Task: estimate the DFT-r2SCAN result for Sr2Pt2Sn (space group C2/c).
Answer: volume per atom 25.1 A^3/atom

Task: estimate the DFT-r2SCAN result for TiMnRh4Zn2 (space group P4/mmm).
Answer: volume per atom 13.7 A^3/atom

Task: estimate the r2SCAN+rVV10 result for C6H9Cl3N2O5Sn (space group P-1).
Answer: average Bader charge of N -1.34 e, average Bader charge of H 0.32 e, average Bader charge of Sn 2.37 e, average Bader charge of C 0.91 e, average Bader charge of O -1.25 e and average Bader charge of Cl -0.61 e

Task: estimate the DFT-r2SCAN result for PbPtPuO6 (space group P-31c).
Answer: average Bader charge of Pb 1.57 e, average Bader charge of Pt 1.62 e, average Bader charge of Pu 2.59 e and average Bader charge of O -0.96 e

Q: What does DFT-r2SCAN give for Y3HfRu4 (space group R-3m)?
A: The shortest Hf–Ru bond length is 2.80 angstrom and the shortest Y–Ru bond length is 2.80 angstrom.

Q: What does DFT-r2SCAN give for AuZn3 (space group P6_3/mmc)?
A: The bare intraband plasma frequency ħω_p is 8.62 eV, the lowest plasmon excitation energy is 12.59 eV, the Q_LSP (−ε′/ε″) at 633 nm is 0.19, the solar absorptance at zero transmittance is 23 %, the visible transmittance T_vis at a film thickness of 10 nm is 12 % and the energy width ΔE of the hyperbolic window is 0.00 eV.

Q: What does DFT-r2SCAN give for BaPd2In5 (space group Immm)?
A: The mean Bader atomic volume of barium is 28.5 Å^3, the mean Bader atomic volume of palladium is 23.4 Å^3 and the mean Bader atomic volume of indium is 24.1 Å^3.

Q: What does DFT-r2SCAN give for Y2Sc2CSb2 (space group I4/mmm)?
A: The plasma energy is 2.82 eV, the rms Fermi velocity ⟨v_F²⟩^(1/2) is 3.51 ×10⁵ m/s, the interconnect figure of merit ρλ is 23.5 ×10⁻¹⁶ Ω m², the lowest Drude plasma frequency is 2.64 eV, the maximum plasma energy ħω_p is 2.90 eV and the ρλ product along the best axis is 22.7 ×10⁻¹⁶ Ω m².

Q: What does r2SCAN+rVV10 give for PtRhTe6 (space group R-3)?
A: The mean Bader atomic volume of platinum is 21.1 Å^3, the mean Bader atomic volume of rhodium is 17.9 Å^3 and the mean Bader atomic volume of tellurium is 27.0 Å^3.

Q: What does DFT-r2SCAN give for NiRuIr3 (space group P2_1/m)?
A: The N(EF) is 1.19 per eV per atom.

Q: What does DFT-r2SCAN give for KBi(CO3)2 (space group C2/c)?
A: The mean Bader atomic volume of potassium is 19.5 Å^3, the mean Bader atomic volume of bismuth is 17.5 Å^3, the mean Bader atomic volume of carbon is 3.2 Å^3 and the mean Bader atomic volume of oxygen is 15.9 Å^3.

Q: What does DFT-r2SCAN give for Ni14RhAu (space group Amm2)?
A: The resistivity × MFP, worst axis is 11.9 ×10⁻¹⁶ Ω m² and the transport spin polarization Pt is 49 %.

Task: estimate the r2SCAN+rVV10 result for linarite (PbCu(SO4)(OH)2).
Answer: K/G 2.53, longitudinal sound velocity 3.82 km/s, speed of sound (transverse waves) 1.94 km/s, mean sound velocity vm 2.18 km/s, Debye temperature (ΘD) 290 K and κL,min 0.86 W/mK

Task: estimate the DFT-r2SCAN result for MgCoRhSn (space group F-43m) (remark: metallic, and in good metals electrons carry most of the heat).
Answer: K/G 1.89, longitudinal sound velocity 5.22 km/s, speed of sound (transverse waves) 2.91 km/s, mean sound velocity vm 3.24 km/s, Debye temperature (ΘD) 390 K and κL,min 1.0 W/mK

Q: What does DFT-r2SCAN give for YbZn2As2 (space group P-3m1)?
A: The average Bader charge of Yb is 1.45 e, the average Bader charge of Zn is 0.55 e and the average Bader charge of As is -1.27 e.

Q: What does DFT-r2SCAN give for RaMg2OsH8 (space group P42/mmc)?
A: The energy spacing of the two uppermost valence bands is 0.00 eV.

Q: What does DFT-HSE06 give for Ag2RhF8 (space group C2/m)?
A: The theoretical direct band gap is 1.80 eV.

Q: What does DFT-r2SCAN give for La2MgAu3Zn4 (space group P-4m2)?
A: The real dielectric function ε1(633 nm) is -8.1 and the imaginary part of the dielectric function at 633 nm is 13.

Task: estimate the r2SCAN+rVV10 shifted to the HSE06 gap result for FrSeH (space group I4/m).
Answer: index of refraction at 589 nm for light polarized perpendicular to the c-axis 2.07 and index of refraction for c-polarized light (589 nm) 1.98

Task: estimate the DFT-r2SCAN result for Sr2RhHfO6 (space group Fm-3m).
Answer: elastic constant C11 362 GPa, elastic constant C12 91.7 GPa and elastic constant C44 75.0 GPa

Task: estimate the r2SCAN+rVV10 result for Sr2NiRh (space group R3m).
Answer: shortest Ni–Rh bond length 2.41 angstrom, shortest Sr–Ni bond length 3.11 angstrom and shortest Sr–Rh bond length 3.11 angstrom

Q: What does r2SCAN+rVV10 shifted to the HSE06 gap give for C10H7BF2 (space group P2_1/c)?
A: The n at 589 nm along the indicatrix axis 3° from the crystallographic c axis is 1.54, the 589 nm index of refraction with vibration direction approximately normal to (100) is 2.07 and the index of refraction along b at a wavelength of 589 nm is 2.15.

Q: What does r2SCAN+U give for Gd3FeO6 (space group Cmc2_1)?
A: The m*_DOS (electrons) is 12 mₑ, the electron effective density of states (Nc) at room temperature is 1.1e+21 cm⁻³, the separation between the lowest conduction band and the next one of the same spin is 0.00 eV, the spin splitting between the conduction band edges is 1.10 eV, the effective mass of a hole (m*h) is 6.4 mₑ and the density-of-states mass md* for holes is 8.0 mₑ.

Q: What does DFT-r2SCAN give for PdP4 (space group P21/c)?
A: The wavelength of the dip in R(λ) is 610 nm and the minimum reflectance of the dip is 33 %.

Task: estimate the DFT-r2SCAN result for Ba3InNb2O9 (space group P-3m1).
Answer: occupation n_5p per Ba atom 5.9, occupied Ba 5p band center relative to the Fermi level -13.89 eV, occupation n_5s per In atom 0.5, occupied In 5s band center relative to the Fermi level -8.69 eV, occupation n_5p per In atom 0.7 and occupied In 5p band center relative to the Fermi level -6.64 eV

Task: estimate the DFT-r2SCAN result for Zr3InCN (space group P-3m1).
Answer: resistivity × MFP, worst axis 83.3 ×10⁻¹⁶ Ω m²

Q: What does r2SCAN+U give for CsCoF4 (space group I4/mcm)?
A: The Weiss temperature θW is -355 K.

Q: What does DFT-r2SCAN give for Sb-121 Mossbauer data on Mg6Pd5Sb (space group Immm)?
A: The Sb IS vs. InSb is -0.33 mm/s, the eQV_zz(Sb) is -3.36 mm/s, the EFG Vzz (Sb) is 7.66 ×10²¹ V/m² and the electric field gradient asymmetry η at the antimony nucleus is 0.47.

Q: What does DFT-r2SCAN give for Sr2CaAg2Al7 (space group R-3m)?
A: The color coordinate L* is 81, the a* (CIELAB colour) is 1, the b* coordinate in CIELAB colour space is 1 and the colour coordinate C* (CIELAB) is 1.

Q: What does DFT-r2SCAN give for Zr2Ru3Al (space group P4/mmm)?
A: The average imaginary part of the interband relative permittivity (800–2500 nm) is 14.

Q: What does DFT-r2SCAN give for SmAuGe (space group P63mc)?
A: The interband part of Im ε(ω) at a photon energy of 3 eV is 11 and the interband part of Im ε(ω) at a photon energy of 5 eV is 9.7.

Task: estimate the DFT-r2SCAN result for BiVS2 (space group P-1).
Answer: Bi 6s contribution to N(EF) in states per eV per Bi atom 0.030, Bi 6p contribution to N(EF) in states per eV per Bi atom 0.32, V 3d contribution to N(EF) in states per eV per V atom 0.54 and S 3p contribution to N(EF) in states per eV per S atom 0.081